Within HSE06, Zn substituting for Pd in Ca3Pd4Al4 in I-42m (1 in 12) is found to have a density of states within about 0.4 eV of the Fermi level of 0.385 states/eV per atom.
O substituting for N (next to 3 Hf and 3 Sc) in Sc4Hf3TaN8 in R-3m (1 in 16) was studied in HSE06, where its density of states within about 0.4 eV of the Fermi level equals 0.207 states/eV per atom.